Calculated properties

Ga3AlN2Sb2 (No. 8)
functional: DFT (r2SCAN)
density of states within about 0.4 eV of the Fermi level: 0.192 states/eV per atom

Hf2Zr2CN3 (No. 12), 2 + 2 superlattice
functional: SCAN
density of states within about 0.4 eV of the Fermi level: 0.268 states/eV per atom

GaAlNAs (No. 156)
functional: rSCAN
density of states within about 0.4 eV of the Fermi level: 0.122 states/eV per atom

NiCu (P-3m1)
functional: DFT-PBE
density of states within about 0.4 eV of the Fermi level: 1.015 states/eV per atom
spin polarisation near the Fermi level: -48.08 %
largest spin moment on one atom: 0.468 μB

Nb2AsP (No. 44)
functional: DFT (r2SCAN)
density of states within about 0.4 eV of the Fermi level: 0.256 states/eV per atom

YRhAs (I41md)
functional: DFT-PBEsol
density of states within about 0.4 eV of the Fermi level: 0.507 states/eV per atom

TaWGeSi3 (No. 8)
functional: DFT (r2SCAN)
density of states within about 0.4 eV of the Fermi level: 0.225 states/eV per atom

Ni2GeSi (No. 26)
functional: DFT (LDA)
density of states within about 0.4 eV of the Fermi level: 0.301 states/eV per atom

TaTiNb2C2 (No. 156), 1 + 1 superlattice
functional: vdW-DF-cx
density of states within about 0.4 eV of the Fermi level: 0.602 states/eV per atom

CuAuAgIn (P4/mmm), 1 + 1 superlattice
functional: DFT-PBE
density of states within about 0.4 eV of the Fermi level: 0.277 states/eV per atom

AgCuNiIn (P4/mmm), 2 + 2 superlattice
functional: DFT-PBE
density of states within about 0.4 eV of the Fermi level: 0.439 states/eV per atom

Zr4C2SeS (No. 187), 1 + 1 superlattice
functional: DFT-PBEsol
density of states within about 0.4 eV of the Fermi level: 0.229 states/eV per atom

VMoSSeTe2 (No. 156), 2 + 2 superlattice
functional: r2SCAN+rVV10
density of states within about 0.4 eV of the Fermi level: 0.221 states/eV per atom
spin polarisation near the Fermi level: -16.90 %
largest spin moment on one atom: 1.045 μB

TiNbTa2Si8 (C222), 1 + 1 superlattice
functional: DFT-PBE
density of states within about 0.4 eV of the Fermi level: 0.324 states/eV per atom

platinum (Pt) (No. 194)
functional: DFT-PBE
density of states within about 0.4 eV of the Fermi level: 1.587 states/eV per atom

HfZr3C2N2 (No. 25), 2 + 2 superlattice
functional: DFT-PBEsol
density of states within about 0.4 eV of the Fermi level: 0.204 states/eV per atom

KLaBi (Imm2)
functional: DFT-PBEsol
density of states within about 0.4 eV of the Fermi level: 0.675 states/eV per atom

In2GaSb3 (No. 156)
functional: DFT-PBE
density of states within about 0.4 eV of the Fermi level: 0.062 states/eV per atom

AuPbO2 (No. 194)
functional: DFT-PBE
density of states within about 0.4 eV of the Fermi level: 0.360 states/eV per atom

ZrScRu6C2 (No. 123), 1 + 1 superlattice
functional: DFT-PBE
density of states within about 0.4 eV of the Fermi level: 0.440 states/eV per atom
shear modulus (Hill average): 154.9 GPa
Young's modulus (Hill average): 385.1 GPa
Poisson's ratio (Hill average): 0.243
longitudinal speed of sound in a polycrystal: 6.985 km/s
transverse speed of sound in a polycrystal: 4.069 km/s

BaTaO3 (No. 221)
functional: DFT-PBE
remark: doubtful
density of states within about 0.4 eV of the Fermi level: 0.227 states/eV per atom

ZrPtSi2 (No. 31)
functional: DFT-PBE
density of states within about 0.4 eV of the Fermi level: 0.337 states/eV per atom

HfTiGe2Si2 (No. 22), 1 + 1 superlattice
functional: DFT-PBE
density of states within about 0.4 eV of the Fermi level: 0.356 states/eV per atom

CuAgPdSn (No. 4), 2 + 2 superlattice
functional: DFT-PBE
density of states within about 0.4 eV of the Fermi level: 0.348 states/eV per atom

Li2MgAg (No. 123), 1 + 1 superlattice
functional: DFT-PBEsol
density of states within about 0.4 eV of the Fermi level: 0.343 states/eV per atom
shear modulus (Hill average): 15.45 GPa
Young's modulus (Hill average): 40.57 GPa
Poisson's ratio (Hill average): 0.312

Ga4PAsSb2 (No. 8)
functional: rSCAN
density of states within about 0.4 eV of the Fermi level: 0.034 states/eV per atom

FeMoCo3Pt3 (No. 115), 1 + 1 superlattice
functional: DFT-PBE
density of states within about 0.4 eV of the Fermi level: 0.947 states/eV per atom
spin polarisation near the Fermi level: -39.03 %
largest spin moment on one atom: 2.965 μB

strontium subnitride (Sr2N) (No. 166)
functional: optB88-vdW
density of states within about 0.4 eV of the Fermi level: 0.346 states/eV per atom

Mg2Cu4SnSi (No. 164), 2 + 2 superlattice
functional: DFT-PBEsol
density of states within about 0.4 eV of the Fermi level: 0.236 states/eV per atom

Be2YNbSi2 (No. 164)
functional: optB88-vdW
density of states within about 0.4 eV of the Fermi level: 0.248 states/eV per atom

Ti4Ag2LiCu (No. 99), 1 + 1 superlattice
functional: DFT-PBE
density of states within about 0.4 eV of the Fermi level: 0.611 states/eV per atom

Hf2S2SeTe (No. 8)
functional: r2SCAN+D3(BJ)
density of states within about 0.4 eV of the Fermi level: 0.153 states/eV per atom